First-principles data

At the rev-vdW-DF2 level, S in place of one Al atom 2.8 Å below the Al-terminated RuAl(100) surface (remark: this method missed its lab check on pure metals) shows a substitution energy (S taken from gaseous H2S minus H2, Al returned to solid Al) of 1.67 eV and a segregation energy (from the like site 5.8 Å deep, negative if this site is favored) of 0.39 eV. At the RPBE on rescaled rev-vdW-DF2 geometries level, substitutional Al at the Ni site 0.3 Å below the Ni/Si-terminated NiSi(111) surface (axes b < a < c) (remark: the same calculation in rev-vdW-DF2 missed its lab check on pure metals) shows a substitution energy (Al taken from solid Al, Ni returned to ferromagnetic solid Ni) of 0.80 eV and a segregation energy (from the like site 4.0 Å deep, negative if this site is favored) of -0.99 eV. At the BEEF-vdW on rescaled rev-vdW-DF2 geometries level, I in place of one Si atom in the top plane of the Si-terminated MnP-type RhSi(011) surface (axes b < a < c, I relaxes off the site) (remark: the same calculation in rev-vdW-DF2 missed its lab check on pure metals) shows a substitution energy (I taken from gaseous HI minus ½ H2, Si returned to solid Si) of -0.26 eV. According to BEEF-vdW on rescaled rev-vdW-DF2 geometries, Mo in place of one Al atom in the top plane of the Al-terminated Al3Ti(110) surface (remark: the same calculation in rev-vdW-DF2 missed its lab check on pure metals) has a substitution energy (Mo taken from solid Mo, Al returned to solid Al) of 1.84 eV and a segregation energy (from the like site 5.4 Å deep, negative if this site is favored) of 0.59 eV. At the BEEF-vdW on rescaled rev-vdW-DF2 geometries level, Sn in place of one Pt atom 4.6 Å below the Pt(111) surface (remark: the same calculation in rev-vdW-DF2 missed its lab check on pure metals) shows a substitution energy (Sn taken from solid α-Sn, Pt returned to solid Pt) of -1.37 eV. At the r2SCAN+rVV10 on rescaled rev-vdW-DF2 geometries level, a single Ag_Ir defect on a site 2.2 Å under the stepped (211) surface of Ir (remark: the same calculation in rev-vdW-DF2 missed its lab check on pure metals) shows a substitution energy (Ag taken from solid Ag, Ir returned to solid Ir) of 1.23 eV and a segregation energy (from the like site 4.6 Å deep, negative if this site is favored) of -0.36 eV. According to rev-vdW-DF2, substitutional Ti at a site 1.8 Å below the Cu(100) surface (remark: this method missed its lab check on pure metals) has a substitution energy (Ti taken from solid Ti, Cu returned to solid Cu) of -0.02 eV and a segregation energy (from the like site 5.4 Å deep, negative if this site is favored) of -0.09 eV. At the RPBE on rescaled rev-vdW-DF2 geometries level, I in place of one W atom 5.1 Å below the Si-terminated tetragonal WSi2(112) surface (remark: the same calculation in rev-vdW-DF2 missed its lab check on pure metals; metastable, as a structure with a displaced host atom lies lower) shows a substitution energy (I taken from gaseous HI minus ½ H2, W returned to solid W) of 7.75 eV. At the rev-vdW-DF2 level, a single W-for-Rh substitution 0.2 Å under the mixed Al–Rh termination of RhAl(110) (remark: this method missed its lab check on pure metals) shows a substitution energy (W taken from solid W, Rh returned to solid Rh) of 3.55 eV and a segregation energy (from the like site 4.3 Å deep, negative if this site is favored) of 0.08 eV. According to BEEF-vdW on rescaled rev-vdW-DF2 geometries, Hf in place of one Si atom 1.5 Å below the Si-terminated CoSi2(111) surface (remark: the same calculation in rev-vdW-DF2 missed its lab check on pure metals; the thin clean slab is slightly more stable with its upper planes slid) has a substitution energy (Hf taken from solid Hf, Si returned to solid Si) of 0.40 eV and a segregation energy (from the like site 6.1 Å deep, negative if this site is favored) of -0.05 eV. According to RPBE on rescaled rev-vdW-DF2 geometries, substitutional Br at a site 5.2 Å below the Rh(110) surface (remark: the same calculation in rev-vdW-DF2 missed its lab check on pure metals) has a substitution energy (Br taken from gaseous HBr minus ½ H2, Rh returned to solid Rh) of 3.55 eV. According to rev-vdW-DF2, Al in place of one Si atom in the top plane of the Ru/Si-terminated CsCl-type RuSi(110) surface (remark: this method missed its lab check on pure metals) has a substitution energy (Al taken from solid Al, Si returned to solid Si) of -0.32 eV and a segregation energy (from the like site 4.2 Å deep, negative if this site is favored) of 0.15 eV. At the BEEF-vdW on rescaled rev-vdW-DF2 geometries level, Ag in place of one Nb atom 4.1 Å below the Si-terminated NbSi2(10-12) surface (remark: the same calculation in rev-vdW-DF2 missed its lab check on pure metals) shows a substitution energy (Ag taken from solid Ag, Nb returned to solid Nb) of 3.74 eV. According to rev-vdW-DF2, substitutional Hf at a site 4.6 Å below the W(100) surface (remark: this method missed its lab check on pure metals) has a substitution energy (Hf taken from solid Hf, W returned to solid W) of 0.16 eV. According to r2SCAN+rVV10 on rescaled rev-vdW-DF2 geometries, Ti in place of one Co atom in the top plane of the ferromagnetic Co(0001) surface (remark: the same calculation in rev-vdW-DF2 missed its lab check on pure metals) has a substitution energy (Ti taken from solid Ti, Co returned to ferromagnetic solid Co) of -0.39 eV and a segregation energy (from the like site 4.0 Å deep, negative if this site is favored) of -0.13 eV. At the rev-vdW-DF2 level, Ru in place of one Si atom 4.5 Å below the Si-terminated hexagonal MoSi2(10-11) surface (remark: this method missed its lab check on pure metals) shows a substitution energy (Ru taken from solid Ru, Si returned to solid Si) of 2.10 eV. According to rev-vdW-DF2, substitutional Ti at the Al site 4.9 Å below the Al/Sc-terminated Al3Sc(111) surface (remark: this method missed its lab check on pure metals) has a substitution energy (Ti taken from solid Ti, Al returned to solid Al) of 0.86 eV. According to r2SCAN+rVV10 on rescaled rev-vdW-DF2 geometries, substitutional Ge at a site 3.0 Å below the Mo(100) surface (remark: the same calculation in rev-vdW-DF2 missed its lab check on pure metals) has a substitution energy (Ge taken from solid Ge, Mo returned to solid Mo) of -0.10 eV and a segregation energy (from the like site 4.6 Å deep, negative if this site is favored) of -0.47 eV. At the RPBE on rescaled rev-vdW-DF2 geometries level, Pt substituting for one Al atom at a depth of 4.0 Å in Al-terminated Al3Ta(110) (remark: the same calculation in rev-vdW-DF2 missed its lab check on pure metals) shows a substitution energy (Pt taken from solid Pt, Al returned to solid Al) of -0.06 eV. At the r2SCAN+rVV10 on rescaled rev-vdW-DF2 geometries level, Br in place of one Si atom in the top plane of the Si-terminated PtSi(011) surface (axes b < a < c, Br relaxes off the site) (remark: the same calculation in rev-vdW-DF2 missed its lab check on pure metals; metastable, as the impurity lies lower away from the site) shows a substitution energy (Br taken from gaseous HBr minus ½ H2, Si returned to solid Si) of -0.56 eV and a segregation energy (from the like site 5.1 Å deep, negative if this site is favored) of -4.02 eV. At the BEEF-vdW on rescaled rev-vdW-DF2 geometries level, a single substitutional N impurity in the surface plane of Nb(110) (N relaxes off the site) (remark: the same calculation in rev-vdW-DF2 missed its lab check on pure metals) shows a substitution energy (N taken from gaseous NH3 minus 3/2 H2, Nb returned to solid Nb) of -0.32 eV and a segregation energy (from the like site 4.6 Å deep, negative if this site is favored) of -1.33 eV. According to r2SCAN+rVV10 on rescaled rev-vdW-DF2 geometries, substitutional Ru on the Si site 0.6 Å below the Ni-terminated δ-Ni2Si(100) surface (axes b < a < c) (remark: the same calculation in rev-vdW-DF2 missed its lab check on pure metals; the clean slab may be magnetic) has a substitution energy (Ru taken from solid Ru, Si returned to solid Si) of 3.07 eV. At the r2SCAN+rVV10 on rescaled rev-vdW-DF2 geometries level, Ga in place of one Ru atom 2.3 Å below the stepped Ru(10-15) surface (remark: the same calculation in rev-vdW-DF2 missed its lab check on pure metals) shows a substitution energy (Ga taken from gaseous GaH3 minus 3/2 H2, Ru returned to solid Ru) of -2.04 eV and a segregation energy (from the like site 3.9 Å deep, negative if this site is favored) of -0.28 eV. According to RPBE on rescaled rev-vdW-DF2 geometries, P in place of one Al atom 2.1 Å below the Al/Co-terminated CoAl(110) surface (remark: the same calculation in rev-vdW-DF2 missed its lab check on pure metals) has a substitution energy (P taken from gaseous PH3 minus 3/2 H2, Al returned to solid Al) of 0.21 eV and a segregation energy (from the like site 4.1 Å deep, negative if this site is favored) of -0.48 eV.